Relaxed structures from a DFT study of interstitial Pd in MgZnSe2 (P-4m2)

They can include metastable forms and reference structures, such as a clean host or a free molecule. Learned potentials proposed many of the starting structures, and made any amorphous part.

A periodic cell (Mg12PdSe24Zn12, charge +4), relaxed in HSE06:
49
Lattice="-4.0806 -8.1612 -5.8158 4.0806 -8.1612 5.8158 -8.1612 4.0806 5.8158" pbc="T T T"
Se -3.915 -6.321 -4.244
Zn -6.173 -6.231 -2.867
Zn -2.01 -5.827 -2.666
Zn -1.995 -10.528 -2.648
Se -2.056 -8.186 -1.684
Se -5.854 -4.101 -1.72
Se -2.06 -12.475 -1.371
Se -6.205 -8.153 -1.427
Se -1.982 -3.855 -1.427
Mg -7.812 -4.088 -0.248
Mg -4.165 -8.214 0.027
Mg -4.028 -4.066 0.047
Se -0.041 -10.2 1.414
Se -4.124 -6.143 1.469
Se -0.099 -6.089 1.475
Se -8.318 -5.965 1.518
Pd -10.202 -4.097 1.479
Se -8.329 -2.203 1.505
Se -4.114 -2.01 1.502
Se -4.108 -10.238 1.569
Se 0.174 -1.87 1.604
Zn 1.946 -6.176 2.82
Zn -6.135 -10.079 2.922
Zn -2.017 -10.132 2.853
Zn -2.112 -6.142 2.905
Zn -6.065 -6.04 2.93
Zn -6.08 -2.136 2.933
Zn -2.193 -1.974 3.009
Se 1.778 -8.17 4.201
Se -2.001 -4.066 4.22
Se -2.147 -8.173 4.299
Se -6.187 -8.083 4.265
Se -6.064 -4.086 4.329
Se -6.163 -0.086 4.27
Se -6.11 -12.236 4.599
Mg 3.758 -8.188 5.602
Mg -8.118 -8.22 5.842
Mg -4.175 -8.11 5.79
Mg -0.16 -8.114 5.847
Mg -3.995 -4.068 5.819
Mg -8.098 -4.043 5.777
Mg -4.198 -0.052 5.847
Mg -0.08 -4.099 5.87
Mg -8.087 0.052 5.853
Se -4.048 -6.107 7.377
Se -0.024 -6.106 7.411
Se -4.097 -2.061 7.407
Zn -6.173 -6.057 8.594
Zn -2.046 -6.217 8.787

A periodic cell (Mg12PdSe24Zn12, charge +3, net moment 1 μB), relaxed in HSE06:
49
Lattice="-4.0806 -8.1612 -5.8158 4.0806 -8.1612 5.8158 -8.1612 4.0806 5.8158" pbc="T T T"
Se -3.904 -6.338 -4.25
Zn -6.131 -6.252 -2.895
Zn -2.029 -10.396 -2.598
Zn -2.003 -5.948 -2.61
Se -5.904 -4.127 -1.687
Se -2.065 -8.173 -1.466
Se -2.035 -12.414 -1.384
Se -6.189 -8.16 -1.423
Se -1.983 -3.917 -1.417
Mg -7.925 -4.08 -0.279
Mg -4.166 -8.182 0.084
Mg 0.039 -8.138 0.06
Mg -4.048 -4.07 0.052
Se -0.008 -10.248 1.464
Se -4.153 -6.114 1.528
Se -0.082 -6.064 1.521
Se -8.345 -5.939 1.524
Pd -10.206 -4.089 1.485
Se -8.329 -2.202 1.503
Se -4.107 -2.02 1.524
Se -4.104 -10.239 1.557
Se 0.154 -1.863 1.599
Zn 1.974 -6.144 2.844
Zn -2.021 -10.172 2.86
Zn -6.151 -10.137 2.892
Zn -2.117 -6.133 2.929
Zn -6.14 -6.017 2.942
Zn -6.124 -2.111 2.912
Zn -2.13 -1.975 2.977
Se 1.848 -8.179 4.195
Se -6.186 -8.106 4.231
Se -2.022 -4.056 4.248
Se -6.178 -0.039 4.234
Se -2.127 -8.189 4.298
Se -6.13 -4.054 4.343
Se -6.113 -12.239 4.36
Mg 3.868 -8.196 5.565
Mg -8.092 -8.245 5.847
Mg -4.181 -8.157 5.772
Mg -0.109 -8.155 5.819
Mg -4.042 -4.053 5.808
Mg -4.215 0.012 5.819
Mg -0.059 -4.102 5.857
Mg -8.079 0.065 5.869
Se -4.052 -6.13 7.315
Se 0.021 -6.138 7.359
Se -4.113 -2.014 7.352
Zn -6.126 -6.104 8.62
Zn -2.029 -6.167 8.712

A periodic cell (Mg12PdSe24Zn12, charge +2), relaxed in HSE06:
49
Lattice="-4.0806 -8.1612 -5.8158 4.0806 -8.1612 5.8158 -8.1612 4.0806 5.8158" pbc="T T T"
Se -3.856 -6.335 -4.254
Zn -6.079 -6.243 -2.936
Zn -2.001 -10.242 -2.495
Zn -1.973 -6.055 -2.529
Se -5.959 -4.14 -1.658
Se -1.977 -12.35 -1.391
Se -6.162 -8.137 -1.428
Se -1.963 -3.958 -1.4
Se -2.024 -8.134 -1.222
Mg -8.082 -4.103 -0.361
Mg -4.06 -4.07 0.041
Mg -4.164 -8.145 0.143
Mg 0.081 -8.127 0.186
Se 0.041 -10.283 1.511
Se -4.069 -10.239 1.52
Se -8.359 -5.93 1.512
Pd -10.187 -4.087 1.532
Se -8.343 -2.232 1.48
Se -4.089 -2.024 1.529
Se -4.16 -6.073 1.575
Se -0.033 -6.012 1.571
Se 0.198 -1.84 1.607
Zn -6.158 -10.188 2.783
Zn -2.01 -10.2 2.857
Zn -2.096 -6.113 2.938
Zn -6.191 -6.018 2.934
Zn -6.142 -2.12 2.889
Zn -2.078 -1.95 2.96
Se -6.136 -12.28 4.087
Se -6.186 -8.156 4.167
Se 1.958 -8.178 4.181
Se -6.186 -0.015 4.169
Se -2.089 -8.197 4.28
Se -6.166 -4.053 4.345
Se -2.008 -4.032 4.255
Mg -4.186 -8.235 5.712
Mg -0.033 -8.196 5.764
Mg -4.056 -4.064 5.773
Mg -0.013 -4.102 5.828
Mg -4.229 0.066 5.765
Mg -8.039 -8.258 5.857
Mg -8.042 0.097 5.877
Se -4.074 -6.186 7.212
Se 0.086 -6.174 7.28
Se -4.13 -1.984 7.256
Zn -2.018 -6.179 8.552
Zn -6.064 -6.144 8.643
Zn -6.123 -2.02 8.681
Mg -4.135 -4.111 11.342

A periodic cell (Mg12PdSe24Zn12, charge +4), relaxed in DD-RSH-CAM:
49
Lattice="-4.0806 -8.1612 -5.8158 4.0806 -8.1612 5.8158 -8.1612 4.0806 5.8158" pbc="T T T"
Se -3.892 -6.335 -4.26
Zn -6.163 -6.236 -2.872
Zn -1.994 -10.545 -2.631
Zn -2.005 -5.81 -2.647
Se -2.056 -8.185 -1.695
Se -5.844 -4.101 -1.712
Se -6.205 -8.151 -1.411
Se -1.978 -3.835 -1.4
Se -2.06 -12.494 -1.346
Mg -7.801 -4.087 -0.256
Mg -4.162 -8.214 0.022
Mg -4.028 -4.062 0.053
Se -0.044 -10.2 1.391
Se -4.105 -10.237 1.55
Se -4.127 -6.144 1.452
Se -0.107 -6.09 1.456
Se -8.336 -5.952 1.5
Pd -10.201 -4.097 1.479
Se -8.343 -2.215 1.49
Se -4.116 -2.006 1.493
Se 0.19 -1.856 1.589
Zn 1.94 -6.179 2.813
Zn -6.133 -10.08 2.92
Zn -2.015 -10.13 2.85
Zn -2.117 -6.144 2.909
Zn -6.07 -6.039 2.928
Zn -6.085 -2.136 2.935
Zn -2.189 -1.973 3.009
Se 1.768 -8.17 4.212
Se -2.001 -4.066 4.235
Se -2.153 -8.177 4.317
Se -6.187 -8.084 4.277
Se -6.064 -4.087 4.342
Se -6.162 -0.084 4.285
Se -6.109 -12.236 4.627
Mg 3.75 -8.189 5.593
Mg -8.113 -8.225 5.843
Mg -4.18 -8.108 5.792
Mg -0.166 -8.113 5.85
Mg -3.994 -4.067 5.819
Mg -8.1 -4.043 5.771
Mg -4.198 -0.053 5.847
Mg -0.083 -4.104 5.872
Mg -8.081 0.053 5.857
Se -4.049 -6.106 7.364
Se -0.021 -6.108 7.402
Se -4.098 -2.059 7.392
Zn -6.178 -6.054 8.589
Zn -2.046 -6.217 8.787

A periodic cell (Mg12PdSe24Zn12, charge +3, net moment 1 μB), relaxed in DD-RSH-CAM:
49
Lattice="-4.0806 -8.1612 -5.8158 4.0806 -8.1612 5.8158 -8.1612 4.0806 5.8158" pbc="T T T"
Se -3.884 -6.336 -4.268
Zn -6.128 -6.25 -2.897
Zn -2.022 -10.417 -2.58
Zn -1.998 -5.924 -2.592
Se -5.894 -4.126 -1.676
Se -2.065 -8.17 -1.467
Se -2.039 -12.433 -1.362
Se -6.188 -8.151 -1.405
Se -1.981 -3.896 -1.391
Mg -7.917 -4.083 -0.293
Mg -4.161 -8.184 0.081
Mg 0.035 -8.134 0.054
Mg -4.047 -4.066 0.058
Se -0.012 -10.245 1.441
Se -4.098 -10.24 1.538
Se -4.153 -6.114 1.509
Se -0.093 -6.064 1.506
Se -8.353 -5.941 1.504
Pd -10.202 -4.091 1.484
Se -8.342 -2.207 1.484
Se -4.111 -2.015 1.514
Se 0.168 -1.856 1.586
Zn 1.968 -6.147 2.835
Zn -2.02 -10.171 2.856
Zn -6.148 -10.14 2.885
Zn -2.121 -6.134 2.934
Zn -6.134 -6.021 2.945
Zn -6.122 -2.115 2.922
Zn -2.138 -1.971 2.99
Se 1.84 -8.176 4.205
Se -6.188 -8.113 4.243
Se -6.177 -0.038 4.248
Se -2.131 -8.195 4.312
Se -2.016 -4.056 4.262
Se -6.117 -12.238 4.379
Se -6.126 -4.061 4.36
Mg 3.86 -8.193 5.557
Mg -8.092 -8.242 5.846
Mg -4.185 -8.153 5.769
Mg -0.116 -8.152 5.819
Mg -4.037 -4.055 5.807
Mg -4.213 0.002 5.816
Mg -0.062 -4.106 5.862
Mg -8.072 0.065 5.872
Se -4.057 -6.129 7.302
Se 0.021 -6.14 7.35
Se -4.116 -2.019 7.339
Zn -6.133 -6.099 8.615
Zn -2.033 -6.167 8.709

A periodic cell (Mg12PdSe24Zn12, charge +2, net moment 2 μB), relaxed in DD-RSH-CAM with forces of up to 0.13 eV/Å left:
49
Lattice="-4.0806 -8.1612 -5.8158 4.0806 -8.1612 5.8158 -8.1612 4.0806 5.8158" pbc="T T T"
Zn -6.107 -6.205 -2.923
Zn -2.025 -10.428 -2.736
Zn -2.015 -5.911 -2.742
Se -5.931 -4.099 -1.651
Se -2.047 -8.17 -1.591
Se -6.144 -8.164 -1.467
Se -2.043 -12.398 -1.407
Se -1.993 -3.929 -1.432
Mg -7.897 -4.088 -0.184
Mg -4.107 -8.185 0.007
Mg -4.045 -4.073 0.038
Se -0.014 -10.207 1.428
Se 0.107 -14.406 1.502
Se -4.098 -10.214 1.523
Se -4.102 -6.137 1.483
Se -0.05 -6.104 1.464
Se -8.238 -6.029 1.5
Pd -10.19 -4.089 1.466
Se -8.232 -2.137 1.491
Se -4.08 -2.023 1.508
Se 0.09 -1.935 1.527
Zn -6.114 -10.166 2.943
Zn -2.022 -10.157 2.858
Zn -6.105 -6.075 2.913
Zn -2.07 -6.129 2.906
Zn -6.103 -2.084 2.912
Zn -2.066 -2.007 2.937
Se 1.86 -8.166 4.211
Se -2.097 -8.168 4.308
Se -6.135 -8.125 4.29
Se -6.093 -4.078 4.321
Se -2.025 -4.069 4.273
Se -6.118 -0.037 4.296
Se -6.103 -12.24 4.466
Mg 3.85 -8.178 5.63
Mg -8.112 -8.207 5.827
Mg -4.123 -8.156 5.812
Mg -0.09 -8.142 5.833
Mg -8.134 -4.064 5.782
Mg -4.036 -4.075 5.818
Mg -8.092 0.039 5.841
Mg -4.119 -0.009 5.833
Mg -0.05 -4.094 5.85
Se -4.038 -6.122 7.334
Se -4.062 -2.042 7.348
Se 0.001 -6.12 7.361
Zn -6.138 -6.096 8.621
Zn -6.161 -2.062 8.639
Zn -2.026 -6.149 8.771

A periodic cell (Mg12PdSe24Zn12, charge +1, net moment 1 μB), relaxed in DD-RSH-CAM with forces of up to 0.10 eV/Å left:
49
Lattice="-4.0806 -8.1612 -5.8158 4.0806 -8.1612 5.8158 -8.1612 4.0806 5.8158" pbc="T T T"
Zn -6.076 -6.201 -2.944
Zn -1.989 -6.024 -2.67
Zn -2.03 -10.28 -2.643
Se -6.003 -4.118 -1.608
Se -6.141 -8.151 -1.462
Se -2.004 -12.337 -1.403
Se -1.992 -3.977 -1.411
Se -2.032 -8.143 -1.332
Mg -8.07 -4.094 -0.234
Mg -4.074 -4.073 0.036
Mg -4.136 -8.147 0.082
Mg 0.053 -8.142 0.102
Se 0.125 -14.399 1.517
Se -4.079 -10.221 1.505
Se 0.024 -10.246 1.493
Se -4.129 -6.095 1.542
Se -0.022 -6.066 1.534
Se -8.262 -6.027 1.496
Pd -10.182 -4.085 1.542
Se -8.233 -2.133 1.472
Se -4.079 -2.03 1.516
Se 0.083 -1.938 1.55
Zn -6.148 -10.196 2.838
Zn -2.022 -10.195 2.87
Zn -6.176 -6.067 2.915
Zn -2.074 -6.114 2.928
Zn -6.14 -2.076 2.884
Zn -2.043 -1.996 2.924
Se -6.132 -12.269 4.194
Se -6.153 -8.162 4.239
Se 1.964 -8.171 4.222
Se -6.154 -0.007 4.246
Se -2.07 -8.181 4.296
Se -6.151 -4.062 4.324
Se -2.028 -4.054 4.294
Mg -4.137 -8.211 5.76
Mg -0.028 -8.186 5.787
Mg -4.075 -4.072 5.784
Mg -0.02 -4.099 5.835
Mg -4.157 0.047 5.788
Mg -8.081 -8.224 5.852
Mg -8.084 0.058 5.869
Se -4.074 -6.156 7.241
Se 0.049 -6.159 7.292
Se -4.106 -2.009 7.266
Zn -2.029 -6.161 8.624
Zn -6.086 -6.133 8.661
Zn -6.121 -2.027 8.683
Mg -4.159 -4.102 11.441

A periodic cell (Mg12PdSe24Zn12), relaxed in DD-RSH-CAM:
49
Lattice="-4.0806 -8.1612 -5.8158 4.0806 -8.1612 5.8158 -8.1612 4.0806 5.8158" pbc="T T T"
Zn -2.038 -10.203 -2.896
Zn -6.239 -6.12 -2.815
Se -2.037 -12.242 -1.501
Se -6.13 -8.18 -1.481
Se -2.042 -8.152 -1.519
Se -6.145 -4.059 -1.486
Se -2.038 -4.084 -1.531
Mg -4.071 -12.232 0.009
Mg -8.148 -8.16 0.047
Mg -4.071 -8.161 0.001
Mg -0.01 -8.158 -0.004
Mg -4.073 -4.078 -0.028
Mg -0.016 -4.082 -0.003
Mg -8.201 -4.045 0
Se -4.089 -10.196 1.515
Se -0.008 -10.202 1.496
Se -8.171 -6.089 1.498
Se -4.054 -6.105 1.487
Se 0 -6.12 1.506
Se -4.043 -2.046 1.498
Se 0.016 -2.038 1.498
Se -0.112 -14.28 1.572
Se -8.052 -2.032 1.577
Zn -6.109 -6.006 2.825
Zn -6.123 -10.204 2.947
Zn -2.043 -10.198 2.896
Zn 2.027 -10.2 2.902
Zn -2.029 -6.12 2.92
Zn 2.037 -6.121 2.914
Zn -10.204 -2.04 2.859
Zn -2.009 -2.043 2.902
Zn -5.995 -2.043 2.989
Se -6.134 -12.344 4.236
Se -6.132 -8.064 4.234
Se -2.043 -8.164 4.307
Se 2.048 -8.166 4.304
Se -6.096 -4.078 4.346
Se -2.028 -4.076 4.314
Se -6.102 -0.006 4.349
Mg -8.152 -12.225 5.817
Pd -6.125 -10.206 5.823
Mg -8.149 -8.174 5.816
Mg -4.103 -8.194 5.793
Mg 0.008 -8.175 5.796
Mg -4.048 -4.086 5.842
Se -4.109 -6.153 7.298
Se -0.015 -6.137 7.301
Se -4.079 -2.048 7.343
Zn -2.067 -6.241 8.643

A periodic cell (Mg12PdSe24Zn12, charge +2), relaxed in DD-RSH-CAM with forces of up to 0.13 eV/Å left:
49
Lattice="-4.0806 -8.1612 -5.8158 4.0806 -8.1612 5.8158 -8.1612 4.0806 5.8158" pbc="T T T"
Se -3.839 -6.349 -4.271
Zn -6.068 -6.246 -2.941
Zn -2.002 -10.258 -2.488
Zn -1.971 -6.039 -2.523
Se -5.953 -4.141 -1.649
Se -1.973 -12.365 -1.363
Se -6.162 -8.135 -1.412
Se -1.961 -3.943 -1.371
Se -2.026 -8.133 -1.228
Mg -8.072 -4.103 -0.368
Mg -4.062 -4.068 0.045
Mg -4.159 -8.144 0.138
Mg 0.074 -8.127 0.179
Se 0.042 -10.283 1.492
Se -4.07 -10.238 1.505
Se -8.375 -5.917 1.496
Pd -10.187 -4.087 1.522
Se -8.357 -2.245 1.464
Se -4.088 -2.022 1.52
Se -4.164 -6.075 1.562
Se -0.036 -6.013 1.554
Se 0.211 -1.826 1.592
Zn -6.16 -10.187 2.783
Zn -2.009 -10.199 2.855
Zn -2.098 -6.114 2.94
Zn -6.2 -6.019 2.932
Zn -6.149 -2.117 2.886
Zn -2.069 -1.948 2.957
Se -6.135 -12.28 4.106
Se -6.183 -8.158 4.184
Se 1.95 -8.179 4.193
Se -6.184 -0.013 4.188
Se -2.093 -8.199 4.298
Se -2.009 -4.03 4.269
Se -6.169 -4.051 4.357
Mg -4.187 -8.24 5.719
Mg -0.037 -8.196 5.766
Mg -4.057 -4.064 5.771
Mg -0.015 -4.104 5.831
Mg -4.228 0.071 5.77
Mg -8.033 -8.265 5.864
Mg -8.037 0.102 5.885
Se -4.073 -6.186 7.195
Se -4.131 -1.983 7.239
Se 0.089 -6.174 7.27
Zn -2.018 -6.181 8.552
Zn -6.064 -6.144 8.641
Zn -6.124 -2.02 8.679
Mg -4.144 -4.111 11.334

A periodic cell (Mg12PdSe24Zn12), relaxed in HSE06:
49
Lattice="-4.0806 -8.1612 -5.8158 4.0806 -8.1612 5.8158 -8.1612 4.0806 5.8158" pbc="T T T"
Zn -6.126 -6.117 -2.917
Zn -2.052 -6.123 -2.91
Se -2.04 -12.234 -1.532
Se -2.039 -8.166 -1.54
Se -6.146 -8.139 -1.5
Se -6.127 -4.082 -1.522
Se -2.028 -4.086 -1.526
Mg -4.074 -12.244 -0.002
Mg -0.011 -12.247 0.004
Mg -4.073 -8.157 -0.025
Mg -0.016 -8.163 0.004
Pd -10.21 -6.115 0.011
Mg -8.185 -4.115 -0.02
Mg -4.071 -4.092 -0.024
Se -0.009 -14.291 1.516
Se -4.055 -10.187 1.501
Se 0.003 -10.205 1.523
Se -4.045 -6.124 1.512
Se 0.017 -6.115 1.513
Se -8.189 -2.072 1.496
Se -4.093 -2.052 1.493
Se -8.058 -6.115 1.59
Se -0.107 -2.04 1.586
Zn -6.111 -10.085 2.827
Zn -6.144 -2.155 2.825
Zn -2.03 -10.202 2.918
Zn -10.203 -6.123 2.864
Zn -2.012 -6.123 2.899
Zn 2.044 -6.122 2.918
Zn -5.998 -6.121 2.993
Zn -2.156 -2.036 2.997
Se -6.126 -12.151 4.218
Se -6.13 -0.093 4.223
Se -6.098 -8.157 4.336
Se -2.034 -8.157 4.297
Se 2.05 -8.164 4.3
Se -6.106 -4.083 4.336
Se -2.053 -4.099 4.318
Mg -4.05 -8.167 5.844
Mg 0.011 -8.148 5.814
Mg -8.146 0.019 5.815
Mg -4.121 0.038 5.817
Mg -8.142 4.063 5.815
Mg -4.071 -4.078 5.862
Se -0.007 -6.116 7.342
Se -4.092 -2.007 7.326
Se -4.074 -6.127 7.354
Zn -6.116 -6.121 8.728
Zn -2.038 -6.121 8.758

A periodic cell (Mg12PdSe24Zn12), relaxed in DD-RSH-CAM:
49
Lattice="-4.0806 -8.1612 -5.8158 4.0806 -8.1612 5.8158 -8.1612 4.0806 5.8158" pbc="T T T"
Zn -6.125 -6.118 -2.917
Zn -2.051 -6.122 -2.911
Se -2.039 -12.237 -1.515
Se -2.038 -8.163 -1.523
Se -6.146 -8.139 -1.485
Se -6.126 -4.083 -1.508
Se -2.028 -4.086 -1.512
Mg -4.075 -12.242 -0.002
Mg -0.008 -12.247 0.004
Mg -4.074 -8.156 -0.023
Mg -0.014 -8.163 0.004
Pd -10.211 -6.114 0.011
Mg -8.185 -4.115 -0.02
Mg -4.071 -4.093 -0.022
Se -0.008 -14.291 1.502
Se -4.056 -10.187 1.487
Se 0.002 -10.205 1.509
Se -4.046 -6.124 1.5
Se 0.017 -6.115 1.499
Se -8.188 -2.073 1.482
Se -4.093 -2.052 1.48
Se -8.061 -6.115 1.578
Se -0.105 -2.04 1.575
Zn -6.112 -10.09 2.832
Zn -6.144 -2.149 2.83
Zn -2.031 -10.202 2.917
Zn -10.203 -6.122 2.876
Zn -2.013 -6.121 2.9
Zn 2.045 -6.123 2.918
Zn -6.006 -6.12 2.989
Zn -2.151 -2.036 2.993
Se -6.126 -12.152 4.229
Se -6.131 -0.091 4.235
Se -6.098 -8.157 4.348
Se -2.034 -8.158 4.311
Se 2.051 -8.165 4.314
Se -6.107 -4.082 4.349
Se -2.053 -4.098 4.332
Mg -4.051 -8.169 5.842
Mg 0.011 -8.15 5.814
Mg -8.147 0.019 5.815
Mg -4.12 0.037 5.816
Mg -8.142 4.063 5.815
Mg -4.072 -4.077 5.86
Se -4.076 -6.127 7.337
Se -0.005 -6.117 7.326
Se -4.093 -2.006 7.312
Zn -6.117 -6.121 8.727
Zn -2.038 -6.121 8.747

A periodic cell (Mg12PdSe24Zn12, charge +1, net moment 1 μB), relaxed in r2SCAN+rVV10:
49
Lattice="-4.0806 -8.1612 -5.8158 4.0806 -8.1612 5.8158 -8.1612 4.0806 5.8158" pbc="T T T"
Zn -6.087 -6.195 -2.936
Zn -2.043 -10.25 -2.674
Zn -2.01 -6.069 -2.68
Se -6.016 -4.118 -1.602
Se -2.01 -12.31 -1.467
Se -6.138 -8.15 -1.487
Se -1.998 -4.009 -1.467
Se -2.04 -8.15 -1.314
Mg -8.086 -4.077 -0.203
Mg -4.067 -4.069 0.038
Mg 0.06 -8.153 0.097
Mg -4.144 -8.149 0.096
Se 0.099 -14.385 1.525
Se 0.014 -10.25 1.519
Se -4.074 -10.226 1.534
Se -0.032 -6.068 1.543
Se -8.239 -6.03 1.518
Pd -10.196 -4.082 1.548
Se -8.215 -2.114 1.51
Se -4.089 -2.021 1.538
Se -4.118 -6.089 1.569
Se 0.06 -1.952 1.555
Zn -6.142 -10.182 2.84
Zn -2.025 -10.206 2.89
Zn -6.158 -6.065 2.921
Zn -2.066 -6.113 2.937
Zn -6.126 -2.07 2.913
Zn -2.052 -1.997 2.921
Se -6.129 -12.25 4.18
Se -6.145 -8.154 4.232
Se 1.964 -8.168 4.199
Se -6.139 0.006 4.234
Se -2.075 -8.183 4.277
Se -6.133 -4.066 4.314
Se -2.021 -4.051 4.272
Mg -8.101 -8.208 5.826
Mg -4.132 -8.197 5.778
Mg -0.031 -8.175 5.792
Mg -4.057 -4.07 5.792
Mg -0.009 -4.091 5.829
Mg -8.096 0.047 5.842
Mg -4.141 0.041 5.798
Se 0.042 -6.151 7.319
Se -4.077 -6.141 7.277
Se -4.107 -2.014 7.298
Zn -2.028 -6.137 8.641
Zn -6.1 -6.129 8.657
Zn -6.138 -2.031 8.671
Mg -4.152 -4.095 11.436
